DFT results

| formula | system | functional | remark | O 1s BE shift (initial state only) vs. mean O BE of the defect-free film [eV] | initial-state oxygen 1s core-electron binding energy minus that of the same atom without the defect [eV] |
|---|---|---|---|---|---|
| amorphous InGaZnO4 generated with a cooling rate of 3 K/ps | O atom (bonded to 1 Ga and 2 Zn; 3.03 Å from the defect) at an O vacancy holding one H (charge -1; as H on metal; the missing O was bonded to 2 In and 1 Ga; nearest metals Ga at 1.5 Å, In at 1.8 Å, In at 2.3 Å, Zn at 3.1 Å and Zn at 3.2 Å) | DFT (r2SCAN) | not checked against measurements; a learned potential made the glass; it may ionize in a larger cell; metals trap two of the electrons, and in HSE06 such forms are almost never as stable as charge +1; without the cell's charged background, about 0.2 eV higher per unit of positive charge; with the core hole its sign may differ | -0.55 | -0.11 |
| amorphous In-Ga-Zn-O (In:Ga:Zn = 1:1:4) | O atom (bonded to 1 Ga and 3 Zn; 3.85 Å from the defect) at an O vacancy (charge 0; the missing O was bonded to 1 In, 1 Ga and 1 Zn; nearest metals In at 1.9 Å, Zn at 2.0 Å, Ga at 2.0 Å, Zn at 3.2 Å and Zn at 3.3 Å) | DFT (r2SCAN) | not checked against measurements; a learned potential made the glass; it may ionize in a larger cell; with the core hole its sign may differ | 0.13 | 0.35 |